DFT results

| Compound | Symmetry | Theory | Shortest distance between two atoms [Å] |
|---|---|---|---|
| AlGaAsSb | Cm, monoclinic | PBE | 2.495 |
| MoWSi4 | C2/m, monoclinic | LDA | 2.568 |